{"compound": "reaction CH₂C(CH)O* + O* → CH₂C(C)O* + OH* on the Ru(101̄1) surface", "method": "optB88-vdW//rev-vdW-DF2", "remark": "the same calculation in rev-vdW-DF2 missed its lab check", "transition-state energy relative to the separately adsorbed reactants [eV]": 1.37}
{"compound": "reaction Mo(CH2CHCH2)Cp(CO)2* + H* → MoCp(CO)2* + CH3CHCH2* on Mo(110) precovered with 11.4 H per nm²", "system": "1.75 nm² cell", "method": "r2SCAN+rVV10//rev-vdW-DF2", "remark": "the same calculation in rev-vdW-DF2 missed its lab check on clean surfaces' barriers; an adsorbed state may be short-lived; the path may rise further; only an estimate, as no saddle converged", "transition-state energy relative to the separately adsorbed reactants [eV]": 2.53}